DFT results

formula  case  functional  remark  result
a-Al2O3–Ta3W interface  -  DFT-r2SCAN  a learned potential made the glass  work function of the parted electrode 3.931 eV; unrelaxed work of separation 2.867 J/m²
F-43m CdS(110) on I4/mmm Nd2O2Te(103)  -  r2SCAN+rVV10  -  work of separation 0.72 J/m²; shortest distance across 2.23 Å; interface dipole 0.77 eV
LaS(100)/BaSrTi2O6(110) [perovskite (100)] contact  -  r2SCAN+rVV10 with HSE06 band edges  this method failed a lab check: a barrier's change between two metals on one substrate  electron barrier 0.03 eV; hole barrier 3.28 eV
a-P0.8Sc0.2O2.3 on an InP substrate  -  r2SCAN with hybrid band edges  a learned potential made the glass; this method failed its lab check  electron barrier 4.974 eV; hole barrier 2.552 eV
Sn(100) on AlF3(10−10)  -  r2SCAN+rVV10 with HSE06 band edges  -  electron barrier 1.85 eV
film of Co2FeAl(110) on MgAl2O4(110)  -  r2SCAN+rVV10  -  shortest distance across 1.88 Å; interface dipole 0.26 eV
Ti2AlN(0001)/CaMg2N2(0001) contact  -  r2SCAN+rVV10 with HSE06 band edges  this method failed a lab check: a barrier's change between two metals on one substrate  electron barrier 0.70 eV; hole barrier 2.61 eV
C2/c Y2MoO6(010) on P63mc BeO(10-10)  -  r2SCAN+rVV10 with HSE06 band edges  -  valence offset (film less substrate) 0.07 eV; conduction offset (film less substrate) -6.20 eV
Ru/diamond(111) interface  -  r2SCAN with HSE06 band edges  this method failed its lab check  electron barrier 4.35 eV; hole barrier 0.94 eV
Cu3Sn(100)/Mg2PN3(100) contact  -  r2SCAN+rVV10 with HSE06 band edges  this method failed a lab check: a barrier's change between two metals on one substrate  electron barrier 3.05 eV; hole barrier 2.10 eV
InP/In0.625Al0.375As0.625P0.375 on InP(110)  -  HSE06 with spin–orbit coupling  -  electron barrier from the first layer into the second 0.186 eV; hole barrier from the first layer into the second -0.124 eV; computed first layer's gap 1.384 eV; computed second layer's gap 1.446 eV
junction between Al0.375Ga0.625As and In0.0625Ga0.9375As0.875P0.125 (substrate: AlAs(001))  -  HSE06 with spin–orbit coupling  -  electron barrier from the first layer into the second -0.307 eV; hole barrier from the first layer into the second -0.182 eV; computed first layer's gap 1.786 eV; computed second layer's gap 1.297 eV
Lu3Si5 on ZnSe(001)  -  DFT-r2SCAN  -  interface energy -0.31 J/m²
film of Hf3Te2(001) on Ca4P2O(001)  -  r2SCAN+rVV10  this method failed a lab check: work of separation  work of separation 0.48 J/m²
WGe2/SiGe(100) interface  -  DFT-r2SCAN  -  interface energy 1.23 J/m²
Bi in place of Si at the interface of Ti5Si3(0001) on Si(111)  1.95×10¹⁴ per cm²  DFT-r2SCAN  a nearly equal site gives another shift; an idealized interface; this method failed its lab check  shift of the electron barrier (doped less clean) -0.22 eV
film of CeO2(111) on LaNbO4(22-1)  -  r2SCAN+rVV10  -  work of separation 2.06 J/m²; shortest distance across 1.92 Å; interface dipole -0.74 eV
Y2O3(110) covered by InAs(110)  -  r2SCAN+rVV10 with HSE06 band edges  -  valence offset (film less substrate) 2.46 eV; conduction offset (film less substrate) -2.93 eV
film of Nb2Se3(10-1) on LaNi2(100)  -  r2SCAN+rVV10  -  work of separation 1.69 J/m²; shortest distance across 2.29 Å; contact potential 1.42 eV
film of Ti2AlN(0001) on Si2N2O(110)  -  r2SCAN+rVV10  -  shortest distance across 2.02 Å; interface dipole 0.73 eV
a-HfO2–Al3Os interface  -  DFT-r2SCAN  a learned potential made the glass  work function of the parted electrode 4.062 eV; unrelaxed work of separation 2.203 J/m²
a-Al2O3–Pb3Co interface  -  DFT-r2SCAN  a learned potential made the glass; this method failed a lab check: effective work function on HfO₂  effective work function 4.096 eV
ZrSi/GaSb(100) interface  -  DFT-r2SCAN  -  interface energy 0.97 J/m²
Fm-3m GeTe(111) on R-3 BaSnF6(11-20)  -  r2SCAN+rVV10 with HSE06 band edges  -  valence offset (film less substrate) 6.73 eV; conduction offset (film less substrate) -0.74 eV
film of Bi(01-12) on Ag2O(110)  -  r2SCAN+rVV10  this method failed a lab check: work of separation  work of separation 1.06 J/m²
Zr2Si/Si(110) interface, with Mg segregated at the interface  -  DFT-r2SCAN  -  interface energy 0.68 J/m²
α-FeSi2/Si(100) interface, with O segregated at the interface  -  DFT-r2SCAN  -  interface energy 0.37 J/m²
Ca2SiO4(010) covered by MgNb2O6(100)  -  r2SCAN+rVV10 with HSE06 band edges  -  valence offset (film less substrate) -0.21 eV; conduction offset (film less substrate) -0.96 eV
Ta(110)/AlAs(110) contact  -  r2SCAN+rVV10 with HSE06 band edges  this method failed a lab check: a barrier's change between two metals on one substrate  electron barrier 0.73 eV; hole barrier 1.25 eV
film of RuGe(100) on AlF3(01-12)  -  r2SCAN+rVV10  -  work of separation 0.54 J/m²; shortest distance across 2.25 Å; interface dipole 0.16 eV
amorphous Ge1O1.45N0.36 on GaN  -  DFT-r2SCAN  a learned potential made the glass  insulator density 3.905 g/cm³; insulator's optical permittivity 3.060
film of YRh2(110) on Cu6Sn5(001)  -  r2SCAN+rVV10  -  work of separation 2.96 J/m²; shortest distance across 2.47 Å; contact potential -0.33 eV